rutile-phase GeO2 (space group P42/mnm) with 2.08% of the Ge atoms replaced by Ta (7.5×10²⁰ cm⁻³), periodically repeated neutral dopants, lattice constants fixed at the undoped r2SCAN values, no SOC by LAK on r²SCAN geometries (remark: the same calculation in HSE06 missed its lab check; dopant states pin the Fermi level, so the carrier count is an estimate) => optical effective mass along the c axis (undoped host, rigid bands, same electron concentration) 0.250 m_0, optical effective mass perpendicular to the c axis (undoped host, rigid bands, same electron concentration) 0.316 m_0
gas-phase reaction MoO2(acac)2 + C6H5OH → MoO2(OC6H5)(acac) + Hacac, second reactant: a molecular model of a phenolic hydroxyl; surface modeled: an oxidised carbon mask, or a resist; Hacac: acetylacetone (enol), acac: acetylacetonate by PBE0-D3(BJ)//ωB97X-D3(BJ) (remark: not checked against measurements) => enthalpy change from reactants to products at 298 K 12.9 kJ mol⁻¹
MoP [P-6m2], Mg migration by the vacancy mechanism, on Mo's site, paired with a vacancy of Mo by RPBE on r²SCAN geometries (remark: the same calculation in r2SCAN missed its lab check; a structure wasn't relaxed in its final electronic state; a saddle isn't fully relaxed) => Ea for diffusion at constant cv 3.57 eV
fluorinated (0001)-oriented alpha-phase Al2O3, fluorine areal density 15.3×10¹⁴ cm⁻², ligand transfer F* + Ga(NMe2)3 → NMe2* + GaF(NMe2)2, which hands NMe2 to a top Al atom (originally bonded to 3 O and 3 F), cell area 1.37 nm² by HSE06-D3(BJ)//r²SCAN+rVV10 (remark: r2SCAN+rVV10 missed its lab check on barriers; a surface atom is also pulled from its site; no saddle was found; the product has a lower form) => forward activation barrier starting from the adsorbed reactant 3.47 eV, Ea,overall (largest rise from any state to a later one, incl. desorption) 3.47 eV
the reaction CHC* → C2* + H* on Al/Ru-terminated RuAl(110) by optB88-vdW//rev-vdW-DF2 (remark: the same calculation in rev-vdW-DF2 missed its lab check) => barrier height from the adsorbed reactant to the transition state 1.24 eV
clean monoclinic HfO2(-111) slab, C atom (bonded to 3 H and Al) of intact adsorbed AlMe2(OiPr), 0.76 nm⁻² coverage by r²SCAN+rVV10 => smallest bonded C–H distance 1.09 Å, maximum bond distance r_max(C–H) 1.10 Å, carbon–aluminum bond length 1.95 Å, vertical distance above the highest heavy atom of the adsorbate-free surface 2.9 Å
MgO (magnesium oxide), Hf_Mg, total spin moment of 0 μB in the +2 charge state and 1 μB in the +1 charge state by DFT-r2SCAN (remark: from an extrapolated curve; such barriers missed their lab check, and real ones can be far lower) => electron capture barrier Eb (classical, CCD, initial charge state q = +2) 0.03 eV, activation barrier for capture of an electron at charge +2, Marcus model 0.03 eV, Marcus-theory energy barrier to hole capture, initial charge +1 2.43 eV
GaN(0001) with OH and H2O coadsorbed in a 3:1 ratio and occupying all top-layer Ga sites, band of the O-H stretch of weakly hydrogen-bonded OH bonded to Ga (the lower in wavenumber of 2 such; 5 modes per cell), simulation cell of 1.0 nm² by DFT-PBEsol (remark: not checked against measurements; the slab has an unscreened polarization field; another conformer than in r2SCAN+rVV10; rough, from few k-points) => in-plane IR intensity per cell (x + y) 1700 km/mol